First-principles data

formula	space group	case	theory	remark	result
CaRuC	P4/nmm	P = 4.5 GPa	PBEsol+DMFT	-	largest persistent d-electron local moment in the paramagnet 0.039 μB; max. d-shell μ_inst 1.486 μB; quasiparticle mass enhancement 1.050
MoWGe4	Cmmm	-	PBEsol+DMFT	-	largest persistent d-electron local moment in the paramagnet 0.054 μB; max. d-shell μ_inst 1.710 μB; quasiparticle mass enhancement 1.039
FeMnNi3	Cmcm	P = 2.5 GPa	PBEsol+DMFT	-	largest persistent d-electron local moment in the paramagnet 3.496 μB; max. d-shell μ_inst 3.663 μB
V3IrN	Pm-3m	cell parameters taken from Fe3IrN	PBEsol+DMFT	-	largest persistent d-electron local moment in the paramagnet 0.184 μB; max. d-shell μ_inst 1.804 μB; quasiparticle mass enhancement 1.267
VMoPt14	Imm2	-	PBEsol+DMFT	-	largest persistent d-electron local moment in the paramagnet 0.700 μB; max. d-shell μ_inst 2.005 μB; quasiparticle mass enhancement 1.093
Fe3Pb	P6_3/mmc	-	PBEsol+DMFT	-	largest persistent d-electron local moment in the paramagnet 2.106 μB; max. d-shell μ_inst 2.501 μB
Fe3Cu5	P2/m	-	PBEsol+DMFT	-	largest persistent d-electron local moment in the paramagnet 2.290 μB; max. d-shell μ_inst 2.564 μB
CoCu4In	F-43m	under biaxial strain of +0.8% in the (001) plane	PBEsol+DMFT	doubtful: the result may have an error that comes from the set-up or the analysis	largest persistent d-electron local moment in the paramagnet 1.417 μB; max. d-shell μ_inst 1.775 μB; quasiparticle mass enhancement 4.116